Calculated properties

Calculations on trigonal Cl6SnTh (P-31c, #163) with r2SCAN+rVV10 yield a ΔHf of -2.0 eV per atom. Calculations on triclinic C38H20N4O2 (P-1, #2) with r2SCAN+rVV10 yield a ΔHf of 0.0 eV per atom. Calculations on tetragonal Co2K6O5 (P4_2/mnm, #136) with r2SCAN+U yield a ΔHf of -1.4 eV per atom. With r2SCAN meta-GGA, we obtain for tetragonal Ca3LaMg4 (P4/mmm, #123) a ΔHf of -0.1 eV per atom. With r2SCAN meta-GGA, we obtain for trigonal MnO6PbPt (P-31c, #163) a ΔHf of -1.2 eV per atom. With r2SCAN+rVV10, we obtain for rhombohedral Br12PdSc7 (R-3, #148) a ΔHf of -1.7 eV per atom. With r2SCAN meta-GGA, we obtain for rhombohedral Cr2MgMnSe6 (R3, #146) a ΔHf of -0.8 eV per atom. With r2SCAN+rVV10, we obtain for monoclinic C5H3CuN5O2 (C2/c, #15) a ΔHf of -0.1 eV per atom.